Simulation summary

Cs5F4Br [#12] by r2SCAN -> electron effective mass m* 0.45 m0